Computed values

crystal	symmetry	theory	remark	result	experiment
Co₄Cr₁₆O₃₉	Pmm2, no. 25	DFT (r2SCAN)	the magnetic order is undecided	magnetic moment 0.4 μ_B/atom	-
CaMn₂P₂	P3̄m1, no. 164	r2SCAN+rVV10	-	formation energy from the elements -1.0 eV atom⁻¹	-
ThPtGe	I41md	DFT (r2SCAN)	-	cell volume per atom 22 Å^3/atom	-
lithium tetrahydroberyllate	I4̄2d, no. 122	DD-RSH-CAM	-	calculated band-gap energy 7.2 eV	-
GdRhWO6	P-31c	r2SCAN+U	-	density ρ 7.81 g/cm³; energy relative to the most stable decomposition products 52 meV per atom	-
CaGeO3	R-3	DFT (r2SCAN)	-	formation energy from the elements -2.5 eV atom⁻¹	CaGeO3 (triclinic, P-1): formation enthalpy = -1285.3 kJ/mol (298 K)
TlCrF₃	P3₁21, no. 152	r2SCAN+U+rVV10	-	density ρ 6.96 g/cm³	-
DyPtAuIn	P4₂/mmc, no. 131	DFT (PBE)	-	bulk elastic modulus 107 GPa	-